Simulation summary

According to PET-MAD-S 1.6+D3(BJ) (machine-learned potential), tetragonal BeZnSn2N4 (I-4) has a G_VRH of 83.62 GPa, an aggregate Young's modulus Y (VRH) of 213.6 GPa, an elastic stiffness constant C11 of 216.9 GPa, an elastic stiffness constant C12 of 129.4 GPa, an elastic stiffness constant C13 of 127.2 GPa and an elastic stiffness constant C33 of 239.8 GPa.
At the MACE-MPA-0 (machine-learned potential) level, trigonal TaW4Ru (P-3m1) shows a G_VRH of 113.1 GPa, an aggregate Young's modulus Y (VRH) of 301.5 GPa, an elastic stiffness constant C11 of 446.1 GPa, an elastic stiffness constant C12 of 225.0 GPa, an elastic stiffness constant C13 of 219.2 GPa and an elastic stiffness constant C33 of 486.7 GPa.
According to GGA-PBEsol, scheelite-type YVO4 has a G_VRH of 60.86 GPa, an aggregate Young's modulus Y (VRH) of 161.4 GPa, an elastic stiffness constant C11 of 251.3 GPa, an elastic stiffness constant C12 of 127.7 GPa, an elastic stiffness constant C13 of 104.2 GPa and an elastic stiffness constant C33 of 221.3 GPa. Experimentally, YVO4 (I41/amd) has a Young's modulus of 133 GPa.
According to GGA-PBEsol, ZnIn2SnN4 (I-42m) has a G_VRH of 57.83 GPa, an aggregate Young's modulus Y (VRH) of 152.6 GPa, an elastic stiffness constant C11 of 179.0 GPa, an elastic stiffness constant C12 of 119.4 GPa, an elastic stiffness constant C13 of 119.9 GPa and an elastic stiffness constant C33 of 188.6 GPa.
According to MACE-MPA-0 (machine-learned potential), cubic V2MoFe (F-43m) has a G_VRH of 63.64 GPa, an aggregate Young's modulus Y (VRH) of 175.3 GPa, an elastic stiffness constant C11 of 330.9 GPa, an elastic stiffness constant C12 of 191.8 GPa, an elastic stiffness constant C44 of 59.97 GPa and a Voigt-Reuss-Hill Poisson ratio ν_VRH of 0.377.
According to PET-OMAD-S (machine-learned potential), tetragonal BaGa3Al (I4mm) has a G_VRH of 27.66 GPa, an aggregate Young's modulus Y (VRH) of 70.11 GPa, an elastic stiffness constant C11 of 72.74 GPa, an elastic stiffness constant C12 of 35.37 GPa, an elastic stiffness constant C13 of 37.97 GPa and an elastic stiffness constant C33 of 85.49 GPa.
According to GGA-PBEsol, Na2PbGeTe2Se2 (Fmm2) has a G_VRH of 7.78 GPa, an aggregate Young's modulus Y (VRH) of 21.17 GPa, a highest Gamma-point phonon wavenumber of the calculated cell of 257.8 cm-1, a ΔE_mix vs. Cm Na2PbGeSe4 and Cm Na2PbGeTe4 of 2.569 meV atom⁻¹, a Voigt-Reuss-Hill Poisson ratio ν_VRH of 0.360 and a longitudinal wave speed c_L in a polycrystal of 2.509 km s⁻¹.
At the GGA-PBEsol level, inverse perovskite K3AuO shows a G_VRH of 12.66 GPa, an aggregate Young's modulus Y (VRH) of 31.68 GPa, an elastic stiffness constant C11 of 46.62 GPa, an elastic stiffness constant C12 of 8.49 GPa and an elastic stiffness constant C44 of 9.57 GPa.
At the SevenNet-0 (machine-learned potential) level, tetragonal LaCdAsO (P4/nmm) shows a G_VRH of 21.37 GPa, an aggregate Young's modulus Y (VRH) of 57.44 GPa, an elastic stiffness constant C11 of 112.8 GPa, an elastic stiffness constant C12 of 49.24 GPa, an elastic stiffness constant C13 of 43.83 GPa and an elastic stiffness constant C33 of 70.13 GPa.
According to PET-OMAD-S (machine-learned potential), tetragonal BaCu2P2 (I4/mmm) has a G_VRH of 31.38 GPa, an aggregate Young's modulus Y (VRH) of 81.37 GPa, an elastic stiffness constant C11 of 138.7 GPa, an elastic stiffness constant C12 of 30.51 GPa, an elastic stiffness constant C13 of 57.75 GPa and an elastic stiffness constant C33 of 64.24 GPa.
According to GGA-PBEsol, cubic KTaF6 (Fm-3m) has a G_VRH of 5.43 GPa, an aggregate Young's modulus Y (VRH) of 14.52 GPa, an energy difference ΔE with respect to the R-3 phase of -0.01 meV atom⁻¹ and a Voigt-Reuss-Hill Poisson ratio ν_VRH of 0.338.
According to PET-OMAD-S (machine-learned potential), trigonal Ta3Ti3CN2 (P3m1) has a G_VRH of 100.3 GPa, an aggregate Young's modulus Y (VRH) of 258.8 GPa, an elastic stiffness constant C11 of 382.8 GPa, an elastic stiffness constant C12 of 108.5 GPa, an elastic stiffness constant C13 of 125.9 GPa and an elastic stiffness constant C33 of 358.8 GPa.